Simulation summary

Crystal; Symmetry; Case; Method; Remark; Midgap formation energy [eV]
PtSnTe; Pca21; As on Te's site, in the growth that favours it most; r²SCAN with HSE06 band edges; -; 0.67
MgHg₃Se₄; #215; F replacing Se, at the allowed chemical potentials that minimize its formation energy; r²SCAN+rVV10 with HSE06 band edges; -; 1.27
Al2AsP; P-4m2; Al vacancy, in the growth that favours it most; r²SCAN with HSE06 band edges; further charges may be stable; 3.57
PtGeSe; #29; missing Pt atom, at the allowed chemical potentials that minimize its formation energy; r²SCAN with HSE06 band edges; further charges may be stable; 2.54